Computed values

Crystal	Symmetry	System	Theory	Result	observed
Mo2Se8SnTi	C2/m	-3% uniaxial strain along [001]	DFT (PBEsol)	D(E) averaged from about 0.4 eV below to about 0.4 eV above E_F 0.499 states/eV per atom; strain energy 3.151 meV atom⁻¹; uniaxial stress σ (positive in tension) -1.565 GPa	-
wurtzite aluminum antimonide	-	+3% shear strain between [11-20] and [0001]	GW (G0W0@PBE)	calculated E_g (direct) 1.395 eV	unstrained AlSb (zincblende, F-43m): smallest direct gap 2.2 eV (300 K)